HISS gives the (001) surface plane of RuRh2 (I4/mmm) (11.3 Å film) an average DOS within approximately ±0.2 eV of the Fermi level of 0.704 states/eV per atom.

PBEsol predicts that the (010) surface plane of La2NiSb (Pnma) (4.5 Å film) has an average DOS within approximately ±0.2 eV of the Fermi level of 1.255 states/eV per atom.

r2SCAN gives the (100) surface plane of Co2Ni8Zn (C2/m) (12.2 Å film) an average DOS within approximately ±0.2 eV of the Fermi level of 0.884 states/eV per atom, a DOS spin polarization near EF of -63.58 % and a max. atomic spin moment ms of 2.186 Bohr magnetons.

PBEsol gives AlSnS2 (R-3m) an average DOS within approximately ±0.2 eV of the Fermi level of 0.177 states/eV per atom, a mean Fermi velocity ⟨vF⟩ of 8.679 10⁵ m/s, a G_VRH of 26.97 GPa, a Hill-averaged Young's modulus of 71.66 GPa, an elastic tensor component C11 of 124.2 GPa and an elastic tensor component C12 of 42.32 GPa.

PBEsol predicts that a (0001) film of Ti3Mo2 (about 9 Å thick ({111} on the underlying cubic axes), with V for the outermost Ti) has an average DOS within approximately ±0.2 eV of the Fermi level of 1.171 states/eV per atom, a DOS spin polarization near EF of -1.42 % and a max. atomic spin moment ms of 0.915 Bohr magnetons.

r²SCAN+rVV10 gives the (100) surface plane of YNiP2 (I-4m2) (7.5 Å film) an average DOS within approximately ±0.2 eV of the Fermi level of 0.517 states/eV per atom.

HSE06 gives ScTiGe4 (Amm2) an average DOS within approximately ±0.2 eV of the Fermi level of 0.271 states/eV per atom.

rev-vdW-DF2 gives the (100) surface plane of LaPt2ZnSi (P4/nmm) (6.3 Å film) an average DOS within approximately ±0.2 eV of the Fermi level of 0.509 states/eV per atom.